Simulation summary

* stannite Ag2CdSnSe4, P_Se, 1 in 20: r2SCAN net spin magnetization integrated over the cell 1 Bohr magnetons, largest atomic spin magnetic moment 0.280 Bohr magnetons
* monoclinic barium niobium nitride Ba2NbN3 in No. 15, neutral Vac_Nb, 24-atom cell: r2SCAN net spin magnetization integrated over the cell 5 Bohr magnetons
* triclinic bismuth tantalum oxide BiTaO4 in No. 2, Sr_Ta (site 1 of 2), 1 in 4: PBEsol net spin magnetization integrated over the cell 1 Bohr magnetons, largest atomic spin magnetic moment 0.202 Bohr magnetons
* rhombohedral RbZn2BO3Br2 in No. 155, S_Br, 1 in 8: LDA net spin magnetization integrated over the cell 1 Bohr magnetons, largest atomic spin magnetic moment 0.903 Bohr magnetons